First-principles data

Formula	Space group	Case	Method	Remark	Result
Mg3HgZn2S6	Cm	-	PBEsol	-	E_f -1.0 eV atom⁻¹
ZrTeFI	P1	-	rVV10	-	directional harmonic mean hole mass ⟨1/m_h*⟩⁻¹ 0.723 m_e; G_VRH 16.09 GPa; Hill Young's modulus E_H 42.04 GPa; highest zone-center phonon frequency of the computed cell 352.4 cm⁻¹; E − E(R3m order, 40% unlike pairs) 10.70 meV atom⁻¹; isotropic Poisson ratio (VRH) 0.307
FeCu2	P21/m	-	EAM (force field)	not the ground state	volume per atom 12 A^3/atom
zirconium orthogermanate	I41/a	+4.5% shear strain between [100] and [001]	PBEsol	doubtful	directional harmonic mean hole mass ⟨1/m_h*⟩⁻¹ 1.380 m_e
FeCu3Ni3	I4mm	-	PET-OMat-S (machine-learned potential)	-	E_f 0.0 eV atom⁻¹
Ir7Al3	C2/m	-	PBEsol	-	density ρ 17.13 g/cm3; average distance from each atom to its closest neighbor 2.516 Å; cell length a 13.40 Å; length of lattice vector b 4.076 Å; length of lattice vector c 5.246 Å; lattice parameter β (conventional cell) 105.2 °
IrCuS4	P2/m	-	HSE06	-	calculated E_g (direct) 1.213 eV
InGaAlN3	I212121	-	MACE-MPA-0 (machine-learned potential)	doubtful: a label or description may not fit the structure that was computed	E_f -0.6 eV atom⁻¹
Sn5Si3	P-4m2	+2.25% shear strain between [110] and [001]	PBEsol	-	DOS within ~0.2 eV of E_F 0.148 states/eV per atom; E_strained − E_unstrained 1.539 meV atom⁻¹; shear stress σ_s 0.765 GPa
Zr4HfVN6	C2/m	-	PET-OMat-S (machine-learned potential)	-	lowest optical-branch frequency at the BZ center (negative for an imaginary mode) 113.5 cm⁻¹
CH6F6N3As	R-3m	-	r2SCAN+D3(BJ)	-	cell length a 8.314 Å; length of lattice vector c 16.04 Å; density ρ 2.584 g/cm3
Mo3Rh4Co	Cmm2	-	vdW-DF-cx	-	DOS within ~0.2 eV of E_F 1.104 states/eV per atom
InSiTe3	P-31m	-	HSE03	-	calculated E_g (direct) 1.123 eV; median photon energy of the optical transitions 3.831 eV
PdSnSe4	P21/c	-	rev-vdW-DF2	doubtful: it relaxed to a cell whose proportions differ from the given one's by over 8%	calculated electronic band gap 0.0 eV
Zr3TiS8	Cmmm	-	HSE06	-	volume per atom 22 A^3/atom
MgMnSTe	P4/mmm	-	PBEsol	not the ground state	volume per atom 21 A^3/atom